Calculated properties

WSe$_2$(0001)/MgB$_7$(011) heterostructure
functional: r2SCAN+rVV10 with HSE06 band edges
valence offset (film less substrate): 0.07 eV
conduction offset (film less substrate): -0.66 eV

Mo(110)/Sm$_2$O$_2$Te(103) interface
functional: r2SCAN+rVV10 with HSE06 band edges
remark: this method failed a lab check: a barrier's change between two metals on one substrate; 4f levels left out
electron barrier: 0.61 eV
hole barrier: 1.42 eV

C2/m TaSb2(001) on F-43m TaRuSb(110)
functional: r2SCAN+rVV10
shortest distance across: 2.63 Å
interface dipole: -0.30 eV

Ir(001)–BaWO$_4$(001) interface
functional: r2SCAN+rVV10
remark: this method failed a lab check: a work of adhesion's change between two substrates
work of separation: 1.00 J/m²
work of adhesion (at most twice the metal's surface energy): 1.00 J/m²
contact angle: 136 degrees

LiO(11$\bar{2}$0) on a K$_3$AuO(110) substrate
functional: r2SCAN+rVV10
work of separation: 0.80 J/m²
shortest distance across: 1.84 Å
interface dipole: 2.54 eV

Ge$_2$Sb$_2$Te$_5$(0001)/BaF$_2$(111) heterostructure
functional: r2SCAN+rVV10 with HSE06 band edges
valence offset (film less substrate): 4.23 eV
conduction offset (film less substrate): -4.27 eV

ZnSnAs$_2$(100)/cubic CuI(100) heterostructure, fit 2
functional: r2SCAN+rVV10 with dielectric-dependent hybrid r2SCAN band edges
remark: not checked against measurements
valence offset (film less substrate): 0.22 eV
conduction offset (film less substrate): -2.09 eV

hexagonal La(0001) on a RuSb$_2$(110) substrate
functional: r2SCAN+rVV10
shortest distance across: 2.91 Å
interface dipole: -0.91 eV

YIr$_2$(110) on a trigonal SiO$_2$(10$\bar{1}$0) substrate
functional: r2SCAN+rVV10
shortest distance across: 2.12 Å

SiSe$_2$(010) on a Pb$_2$ZrTiO$_6$(110) [perovskite (100)] substrate
functional: r2SCAN+rVV10
work of separation: 0.40 J/m²
shortest distance across: 3.00 Å
interface dipole: -0.71 eV

Ir(111)–Mo$_5$Si$_3$(101) interface
functional: r2SCAN+rVV10
remark: this method failed its lab check
work of separation: 5.23 J/m²
work of adhesion (at most twice the metal's surface energy): 5.23 J/m²
contact angle: 37 degrees

YI$_3$(0001) on a XeF$_4$(100) substrate
functional: r2SCAN+rVV10
work of separation: 0.12 J/m²
shortest distance across: 3.05 Å
interface dipole: -0.15 eV

Pd(111) on a tetragonal GeO$_2$(100) substrate
functional: r2SCAN+rVV10
shortest distance across: 2.17 Å
interface dipole: -0.83 eV

H-terminated diamond(110)/AuCu$_3$ interface
functional: r2SCAN
interface energy: 0.18 J/m²

In0.5Al0.5Sb/In0.1875Al0.6875Ga0.125Sb on In0.5625Ga0.4375Sb(001)
functional: HSE06+SOC
electron barrier from the first layer into the second: 0.166 eV
hole barrier from the first layer into the second: 0.007 eV
theoretical first layer's gap: 1.002 eV
theoretical second layer's gap: 1.174 eV

MgSe/InP on MgSe(110)
functional: HSE06+SOC
remark: this method failed a lab check: barrier for electrons
electron barrier from the first layer into the second: -0.806 eV

R-3m Ba3As2O8(0001) on Pnma LaBO3(011)
functional: r2SCAN+rVV10
work of separation: 1.08 J/m²
shortest distance across: 2.46 Å
interface dipole: -0.19 eV

Fd-3m PrPt2(111) on Fm-3m SrF2(111)
functional: r2SCAN+rVV10
remark: this method failed a lab check: work of separation
work of separation: 0.74 J/m²

Er on β-Ga2O3(-201)
functional: r2SCAN
interface energy: -8.48 J/m²

InGaAs$_2$(110)/Al interface
functional: r2SCAN with HSE06 band edges
remark: this method failed a lab check: a barrier's change between two contacts on one III–V crystal; this method failed a lab check: a barrier's change between two nitrides or other such compounds on Si or Ge
electron barrier: -0.07 eV
hole barrier: 0.59 eV

Ni$_3$Ge(111) on a PdCu$_3$(111) substrate
functional: r2SCAN+rVV10
work of separation: 3.81 J/m²
shortest distance across: 2.46 Å
contact potential: -0.05 eV

P2/c Lu2WO6(100) on I4/mmm BaO2(001)
functional: r2SCAN+rVV10 with HSE06 band edges
valence offset (film less substrate): -1.12 eV
conduction offset (film less substrate): -0.24 eV

Ga-doped NiSi(010)/Si(001) interface (Ga on Si site), 1.69×10¹⁴ cm⁻²
functional: r2SCAN
remark: an idealized interface; this method failed its lab check
energy relative to the main interface site (in place of Si, in the interior of Si): 0.94 eV
energy relative to the main interface site (in place of Si, in the seventh atomic layer of Si): 0.91 eV
energy relative to the main interface site (in place of Si, in the third atomic layer of Si): 0.59 eV
energy relative to the main interface site (in place of Si, in the first atomic layer of Si): 0.10 eV
energy relative to the main interface site (in place of Si, in the second atomic layer of NiSi): 0.00 eV
energy relative to the main interface site (in place of Si, in the third atomic layer of NiSi): 0.10 eV

Cmc21 Mg2PN3(100) on F-43m GaSb(110)
functional: r2SCAN+rVV10 with HSE06 band edges
valence offset (film less substrate): -0.29 eV
conduction offset (film less substrate): 4.24 eV